First-principles data

When the Nb(Al) defect in α-Al2O3 [#167] (charge -1, spin 3/2, about C3 symmetry, nucleus: Al with 6 O at 1.81 to 1.98 Å, 3.55 Å from the atom with the most spin, mean of 3 alike) is calculated with DD-PBE0 on HSE06 geometries, the quadrupole coupling eQVzz/h of ²⁷Al is -4.56 MHz and the net spin on the atom (in its Voronoi cell) is 0.004 electrons.
We ran r2SCAN on HSE06 geometries on the Au(Al) defect in wurtzite AlN (charge +1, spin 3/2, about C3v symmetry, nucleus: Al with 4 N at 1.87 to 1.89 Å, 3.17 Å from the atom with the most spin, mean of 6 alike) (remark: the sign means little, as η is near 1) and found that its quadrupole coupling eQVzz/h of ²⁷Al is -2.90 MHz.